Computed values

gaseous [V(NEtMe)4]2
functional: PBE0-D3(BJ)
remark: a ground state's spin is unsure
distance from the central V to the ligand N atom: 1.862 Å
q<sub>IAO</sub> of the central V: 1.28 e
q(V) of the central atom from Bader analysis: 1.95 e
separation of the two central atoms: 6.736 Å